Ti (R-3m), spin-orbit: if heavy by linear response in r2SCAN => electron-phonon coupling constant λ 0.86; vs expt.: Ti (P63/mmc): electron–phonon coupling constant = 0.38 (by McMillan's formula, from Tc and Debye temperature, mu* = 0.13)